r2SCAN run on (100) B19 TiPd surface finished: work function = 4.2 eV
r2SCAN run on (111) Ni2AuAl surface in P4/mmm, no spin finished: work function = 5.0 eV
r2SCAN run on (151) Fe3Pd8 surface in Cmmm finished: work function = 4.6 eV
r2SCAN run on (130) Ti4MoTe4 surface in I4/m finished: work function = 3.9 eV
r2SCAN run on (100) Sc3CoC4 surface in Immm finished: work function = 3.7 eV
r2SCAN run on (211) TiRh4 surface in I4/m finished: work function = 4.1 eV
r2SCAN+rVV10 run on (001) ThOs2SiC surface in Cmcm finished: work function = 3.2 eV
r2SCAN+rVV10 run on BaAu2Zn2 in P4/nmm, (100) surface finished: work function = 3.4 eV
r2SCAN run on WGe2 (tungsten digermanide) in I4/mmm, (001)-oriented surface finished: work function = 4.6 eV
r2SCAN run on (0001) KZrS2 surface in R-3m finished: work function = 2.2 eV
r2SCAN+rVV10 run on (0001) La8Te2S2I5 surface in P-3m1 finished: work function = 4.0 eV
r2SCAN run on (110) Pd4GeSb surface in Pnma finished: work function = 4.6 eV
r2SCAN+rVV10 run on (221) CsCl-type ScRh surface finished: work function = 3.5 eV
r2SCAN run on (130) Nb3CP surface in Cmcm finished: work function = 4.0 eV
r2SCAN run on (11-28) Y2CuGeBi surface in P63/mmc finished: work function = 3.9 eV
r2SCAN run on La2Cu7Al3 in P2/m, (100) surface finished: work function = 3.7 eV
r2SCAN run on Fe5Ga3Ge2 in C2/m, (201) surface finished: work function = 4.3 eV
r2SCAN run on Sc4N in C2/c, (24-1) surface finished: work function = 3.1 eV
PBEsol run on (203) Zr6Ni2N surface in C2/m, no spin finished: work function = 3.9 eV
r2SCAN run on Ba2IrO3 in Immm, (001) surface finished: work function = 1.5 eV
r2SCAN+rVV10 run on Ca3Pd2Al9 in Immm, (001) surface finished: work function = 3.4 eV
r2SCAN run on (010) ScRhSi2 surface in Pnma finished: work function = 4.3 eV
PBEsol run on (110) HfRh3B surface in Pm-3m finished: work function = 4.2 eV
LDA run on L10 TiGa in P4/mmm, (101) surface finished: work function = 4.6 eV
r2SCAN run on (301) NbMo4Si3 surface in I4/mcm finished: work function = 4.3 eV
RPBE run on (10-1) CuNiSe2 surface in P-1, no spin finished: work function = 5.2 eV
r2SCAN run on (10-10) Hf3GeN2 surface in P63/mmc finished: work function = 3.0 eV
r2SCAN run on (131) Ti6CN5 surface in C2/m finished: work function = 2.9 eV
r2SCAN run on (010) RuNbO4 surface in Cmmm finished: work function = 5.1 eV
r2SCAN+rVV10 run on (310) Nb3Mo7 surface in C2/m finished: work function = 4.3 eV
r2SCAN run on Sm2Co5Ga2 in R-3m, (0001) surface, no spin finished: work function = 2.7 eV
r2SCAN run on MnFeGa2 in I4/mmm, (213) surface finished: work function = 4.4 eV